At the r2SCAN+SOC level, intermetallic WAg$_2$Cu in I4/mmm shows a ΔH$_f$ of 0.9 eV/atom.
According to r²SCAN, Sn6S2Se3Te in P2/m has a ΔH$_f$ of -0.4 eV/atom.
At the AM05 level, W$_2$Al$_2$S$_3$O$_5$ in P1 shows a ΔH$_f$ of -1.5 eV/atom.
At the AM05 level, ScTiCu$_4$GeAl in P4/mmm shows a ΔH$_f$ of -0.3 eV/atom.
At the r²SCAN level, ZrTiPSe2 in P2/m (remark: doubtful: it includes the strain energy of another functional's geometry) shows a ΔH$_f$ of -1.4 eV/atom.
According to mBEEF, Al$_4$BNP$_4$ in R3m has a ΔH$_f$ of -0.6 eV/atom.
According to optB88-vdW, intermetallic YZrSn in P4/nmm has a ΔH$_f$ of -0.6 eV/atom.
According to PBEsol, BaSrHgP2 in Cmc21 has a ΔH$_f$ of -0.9 eV/atom.
According to PBEsol, CaAgAs (calcium silver arsenide) in P6$_3$mc has a ΔH$_f$ of -0.8 eV/atom.
At the MS0 level, CsCuI$_2$ (cesium copper iodide) in P4/nmm shows a ΔH$_f$ of -0.9 eV/atom.
According to MACE-MPA-0 (machine-learned potential), Rb$_2$PdH$_4$ (rubidium palladium hydride) in P4$_2$/mnm has a ΔH$_f$ of -0.3 eV/atom.
According to PBEsol, SrTa$_2$O$_6$ (strontium tantalum oxide) in P4/mmm has a ΔH$_f$ of -3.1 eV/atom.